First-principles data

compound  symmetry  system  functional  remark  result
Ti4V3MoN4  Pmm2  -  PBEsol  -  density of states within about 0.4 eV of the Fermi level 0.683 states/eV per atom
Zr2Zn  -  (100) slab, approximately 8 Å thick, with Au on the outermost Zn sites  r2SCAN  -  work function 3.57 eV
IrPd  R-3m  (11-20) slab, 8.2 Å thin film  r2SCAN  doubtful: it includes the strain energy of another functional's geometry  surface energy 2.32 J/m²
Hf4WC5  R-3m  neutral hafnium vacancy defect (site 1 of 2), cell size N_atoms = 30  PBEsol  -  mean outward shift of the defect site's first shell of neighbours 0.062 Å; largest shift of a host atom 0.135 Å